DFT results

* AlIn3Y3 [#12]: r2SCAN net magnetic moment 0.00 μB/atom
* Ni7O21Sr9 [#1]: r²SCAN+U net magnetic moment 0.05 μB/atom
* Cl8Co2RbSc [#12]: r²SCAN+U+rVV10 net magnetic moment 0.00 μB/atom
* Cr(OH)F [P212121]: r²SCAN+U net magnetic moment 0.00 μB/atom
* Ce2Na3NpSe6 [#12]: r²SCAN+rVV10 net magnetic moment 0.50 μB/atom
* CoS2 [#12]: r2SCAN net magnetic moment 0.00 μB/atom; vs measured: CoS2 (Pa-3): saturation moment per atom 0.28 μB (bulk, printed per Co atom)
* CrK2O12Te3 [#12]: r2SCAN net magnetic moment 0.00 μB/atom
* Ba3N2 [#164]: r²SCAN+rVV10 net magnetic moment 0.02 μB/atom